- a-InGaZnO$_4$, Zn atom (bonded to 6 O; 3.18 Å from the defect) at interstitial H (charge -1; as H on metal; nearest metals Ga at 1.7 Å, Zn at 1.7 Å, Zn at 2.8 Å, Ga at 3.1 Å and Zn at 3.2 Å): r²SCAN (remark: not checked against measurements; a learned potential made the glass; usually not the lowest form at this charge; without the cell's charged background, about 0.2 eV higher per unit of positive charge; with the core hole its sign may differ) initial-state Zn 1s core-level binding energy shift relative to the Zn average in the defect-free film -0.19 eV, change in the atom's initial-state Zn 1s binding energy on introducing the defect 0.01 eV